DFT results

crystal & space group & system & method & areal ballistic conductance for transport normal to the (001) plane [×10¹⁵ S/m²] & areal ballistic conductance for transport normal to the (100) plane [×10¹⁵ S/m²] & areal ballistic conductance for transport normal to the (010) plane [×10¹⁵ S/m²] & areal ballistic conductance for transport normal to the (110) plane [×10¹⁵ S/m²] & areal ballistic conductance for transport normal to the (101) plane [×10¹⁵ S/m²] & areal ballistic conductance for transport normal to the (011) plane [×10¹⁵ S/m²] \\
\hline
HfMoGe & Pnma & r2SCAN structure, axes b < a < c & DFT (PBEsol) & 0.372 & 0.367 & 0.313 & 0.331 & 0.362 & 0.318 \\